First-principles data

compound & system & method & remark & anharmonic frequency (Morse estimate) [1/cm] \\
\hline
NH2/NH-terminated β-Si3N4(0001) (6.0 NH2 nm⁻², 6.0 NH nm⁻²) & band of the antisymmetric N-H stretch of weakly hydrogen-bonded NH2 bonded to Hf and Si (the higher in wavenumber of 2 such; one mode per cell) at the reacting site after the step N-H* + N-HfCl3* → (N)2HfCl2* + HCl (earlier: HfCl4 binds at N-H and loses Cl as HCl), cell area 1.5 nm² & r²SCAN+rVV10 & such values missed their lab check in r2SCAN+rVV10; the product may have lower forms; rough for a hydrogen-bonded group & 3385 \\
SiO2(101) (α-cristobalite, 4.9 single silanols/nm²) & band of the O-H stretch of weakly hydrogen-bonded OH bonded to Si (one mode per cell) at the reacting site after the step O-H* + Ru(EtCp)(dmpd) → O-Ru(dmpd)* + EtCpH (dmpd = 2,4-dimethylpentadienyl), cell area 1.6 nm² & r²SCAN+rVV10 & such values missed their lab check in r2SCAN+rVV10; the product may have lower forms; rough for a hydrogen-bonded group & 3156 \\